With DFT-LDA, we obtain for In2Ga2P3Bi [Cmm2] a lowest ω_opt(Γ) (< 0 if imaginary) of 45.71 1/cm.
Calculations on Y4NS3 [Cmmm] with MACE-MPA-0 (machine-learned potential) yield a lowest ω_opt(Γ) (< 0 if imaginary) of 93.70 1/cm.
With optB88-vdW, we obtain for PtTiS4 [P-3m1] (in the unit cell of TiPtSe4) a lowest ω_opt(Γ) (< 0 if imaginary) of -106.2 1/cm.
With DFT (PBEsol), we obtain for TaVC [R3m] a lowest ω_opt(Γ) (< 0 if imaginary) of 206.3 1/cm.
With DFT (PBEsol), we obtain for GaZn2Nb [P4/mmm] (-1.5% strain applied along the [100] axis) a lowest ω_opt(Γ) (< 0 if imaginary) of 148.2 1/cm.
With DFT (PBEsol), we obtain for Mg5ZnO6 [R32] a lowest ω_opt(Γ) (< 0 if imaginary) of 171.6 1/cm, an average lattice thermal conductivity at 300 K of 24.55 W/(m·K), a phonon thermal conductivity κph in the plane normal to c at 300 K of 18.34 W/(m·K), a c-axis lattice thermal conductivity at 300 K of 36.97 W/(m·K) and an average lattice thermal conductivity of the isotopically pure crystal at 300 K of 25.32 W/(m·K).
With DFT (PBEsol), we obtain for SnZn2Zr2 [Cmmm] a lowest ω_opt(Γ) (< 0 if imaginary) of 92.23 1/cm, a total EPC strength λ of 0.273 and a mean free path le of conduction electrons at 300 K of 6.045 nm.
Calculations on PdK2Se2 [Immm] with r2SCAN meta-GGA yield a lowest ω_opt(Γ) (< 0 if imaginary) of 66.97 1/cm, a one-third of the trace of the high-frequency dielectric tensor of 5.876 and a mean long-wavelength refractive index of 2.424.